| formula | space group | theory | mean energy for a set of vacant lattice sites [eV] |
|---|---|---|---|
| Na3Sr9Rh2 | #164 | r2SCAN meta-GGA | 1.17 |
| Ca13Al14 | #12 | r2SCAN meta-GGA | 0.73 |
| FeBe3 | #221 | r2SCAN meta-GGA | 1.88 |
| SrRh4Zn8 | #139 | r2SCAN meta-GGA | 0.87 |
| ErFeRu | Imma | r2SCAN meta-GGA | 2.41 |
| rock-salt ScBi | #225 | r²SCAN+rVV10 | 2.29 |
| Hf2NbMn3 | #38 | r2SCAN meta-GGA | 2.46 |
| β-Mn3Al9Si | - | r2SCAN meta-GGA | 1.21 |